1. HfSi2/InGaAs2(001) interface: r2SCAN specific interfacial energy 0.158 J/m^2
2. YAs/ZnS(001) interface: r2SCAN specific interfacial energy -0.579 J/m^2